DFT results

trigonal As3Se2S (P-3m1) | vdW-DF-cx | magnetic moment 0.00 μB/atom
cubic RhCuGa2 (Fm-3m) | r2SCAN meta-GGA | density 9.45 g/cm³ | energy above competing phases 146 meV/atom | cohesive energy 4.07 eV/atom | states at Fermi level 0.37 per eV per atom
Ca4LaTe5 (I4/m) | r2SCAN meta-GGA | least plasma energy over polarisations 2.48 eV | ratio of the second-greatest to the greatest of the three principal plasma energies 0.90 | share of sunlight that a flat surface absorbs 78 % | transmittance of daylight through a film 10 nm thick 88 % | plasmonic quality −ε1/ε2 at 633 nm 0.00 | reflectance at 633 nm 15 %
orthorhombic Hf3RhO (Cmcm), (041) face | r2SCAN meta-GGA | work function 3.70 eV